r²SCAN+rVV10 gives monoclinic BiNd₂Cs₃Se₆ (C2/m, no. 12) a hole mass along the b-axis of 1.1 m_0, a hole effective mass at 6 degrees from the crystallographic a direction of 1.2 m_0 and a hole effective mass at 6° from the normal to the ab plane of 7.2 m_0.

DFT (r2SCAN) gives Mg3UN4 (I4/mmm) a m* of holes parallel to the (001) plane of 5.3 m_0 and an effective mass of holes in the c direction of 0.62 m_0.

r²SCAN+rVV10 gives Cs2GdTmS4 (P-3m1) a m* of holes parallel to the (001) plane of 0.96 m_0 and an effective mass of holes in the c direction of 8.7 m_0.

r²SCAN+rVV10 predicts that triclinic C₁₄H₃₂Gd₂O₂₈ (P1̄, no. 2) has an effective hole mass 9° away from the [111] direction of 7.4 m_0, a hole effective mass at 13 degrees from the crystallographic a direction of 16 m_0 and an effective hole mass 14° away from the [011̄] direction of 46 m_0.

r²SCAN+U predicts that monoclinic Co₂Ge₃O₈ (C2/m, no. 12) has a hole mass along the b-axis of 1.4 m_0, a hole effective mass at 2 degrees from the crystallographic a direction of 7.5 m_0 and a hole effective mass at 2° from the normal to the ab plane of 29 m_0.

DFT (r2SCAN) predicts that monoclinic Pb₃Cs₂F₈ (C2/m, no. 12) has an effective mass of holes in the c direction of 1.9 m_0 and a hole mass along the b-axis of 4.6 m_0.

r²SCAN+rVV10 predicts that rhombohedral Ag₃Na₂RbSb₂ (R3̄m, no. 166) has a m* of holes parallel to the (001) plane of 0.33 m_0 and an effective mass of holes in the c direction of 0.77 m_0.

r²SCAN+rVV10 gives Sn2ClF3 (P21/m) an effective hole mass 3° away from the [101̄] direction of 0.71 m_0, a hole mass along the b-axis of 1.0 m_0 and an effective hole mass 23° away from the [101] direction of 3.2 m_0.

DFT (r2SCAN) gives AlOF (P21/c) an effective mass of holes in the c direction of 3.0 m_0 and a hole mass along the b-axis of 5.2 m_0.

r²SCAN+rVV10 predicts that PtP2S6 (R3) has a m* of holes parallel to the (001) plane of 2.2 m_0 and an effective mass of holes in the c direction of 3.5 m_0.

r²SCAN+rVV10 gives tetragonal AuRb₅PoO₂ (P4/mmm, no. 123) a m* of holes parallel to the (001) plane of 2.3 m_0 and an effective mass of holes in the c direction of 8.2 m_0.

r²SCAN+U gives monoclinic NiBaLiF₆ (Cc, no. 9) an effective hole mass 13° away from the [101̄] direction of 9.6 m_0, a hole mass along the b-axis of 10 m_0 and an effective hole mass 29° away from the [101] direction of 36 m_0.

r²SCAN+rVV10 gives SrLaBi2S6 (P21/c) an effective hole mass 32° away from the [101̄] direction of 0.52 m_0, an effective hole mass 29° away from the [101] direction of 1.8 m_0 and a hole mass along the b-axis of 11 m_0.

r²SCAN+rVV10 gives monoclinic NpCu₂Sr₂Se₅ (C2/m, no. 12) a hole mass along the b-axis of 0.68 m_0, a hole effective mass at 4 degrees from the crystallographic a direction of 1.5 m_0 and a hole effective mass at 4° from the normal to the ab plane of 7.2 m_0.

DFT (r2SCAN) predicts that orthorhombic EuB₂H₈ (Fdd2, no. 43) has an effective mass of holes in the c direction of 33 m_0, a hole mass along the b-axis of 40 m_0 and an effective hole mass parallel to a of 44 m_0.

DFT (r2SCAN) predicts that orthorhombic Ag₆SrO₄ (Pnna, no. 52) has an effective hole mass parallel to a of 3.0 m_0, a hole mass along the b-axis of 4.1 m_0 and an effective mass of holes in the c direction of 4.5 m_0.